{"formula": "Ni", "sg": "Fm-3m", "case": "(331) surface", "xc": "r2SCAN+rVV10", "γ_surf [J/m^2]": 2.81, "measured": "Ni (Fm-3m): mean surface energy 1.94 J/m² (at melting point, in vacuum, zero creep)"}
{"formula": "tetragonal Ir2CaGe2 (001) surface", "sg": "I4/mmm, no. 139", "case": "different surface termination", "xc": "r2SCAN+rVV10", "γ_surf [J/m^2]": 1.25}
{"formula": "antiperovskite InLa3O (100) surface", "sg": "Pm-3m, no. 221", "xc": "r2SCAN+rVV10", "γ_surf [J/m^2]": 1.07}
{"formula": "LiSc2Tc", "sg": "Fm-3m", "case": "(110) surface", "xc": "r2SCAN meta-GGA", "γ_surf [J/m^2]": 1.44}
{"formula": "cubic Zn16PoS15 (110) surface", "sg": "I-43m, no. 217", "xc": "r2SCAN meta-GGA", "γ_surf [J/m^2]": 0.46}
{"formula": "AlB2-type hafnium diboride (10-11) surface", "sg": "P6/mmm, no. 191", "xc": "r2SCAN+rVV10", "γ_surf [J/m^2]": 3.36}
{"formula": "hexagonal AuScSi (10-13) surface", "sg": "P-6m2, no. 187", "xc": "r2SCAN meta-GGA", "γ_surf [J/m^2]": 1.47}
{"formula": "hexagonal AuScGe (0001) surface", "sg": "P63mc, no. 186", "xc": "r2SCAN meta-GGA", "γ_surf [J/m^2]": 1.44}
{"formula": "cubic Zn16S15Cl (110) surface", "sg": "I-43m, no. 217", "xc": "r2SCAN meta-GGA", "γ_surf [J/m^2]": 0.48}
{"formula": "tetragonal dimolybdenum boride (101) surface", "xc": "r2SCAN+rVV10", "γ_surf [J/m^2]": 3.55}
{"formula": "AlB2-type tantalum diboride (11-22) surface", "sg": "P6/mmm, no. 191", "xc": "DFT-LDA", "γ_surf [J/m^2]": 2.25}
{"formula": "cubic ordered ZnSe0.0625S0.9375 (110) surface", "sg": "I-43m, no. 217", "case": "different surface termination", "xc": "r2SCAN meta-GGA", "γ_surf [J/m^2]": 0.55}
{"formula": "cubic In2RhLi (110) surface", "sg": "Fm-3m, no. 225", "xc": "r2SCAN meta-GGA", "γ_surf [J/m^2]": 0.95}
{"formula": "Heusler InAu2Sc (110) surface", "xc": "DFT (PBEsol)", "γ_surf [J/m^2]": 1.14}
{"formula": "Heusler LiNi2Ge", "sg": "Fm-3m", "case": "(111) surface, no spin", "xc": "r2SCAN meta-GGA", "γ_surf [J/m^2]": 1.28}
{"formula": "inverse perovskite Ba3PbO", "sg": "Pm-3m", "case": "(100) surface", "xc": "r2SCAN+rVV10", "γ_surf [J/m^2]": 0.74}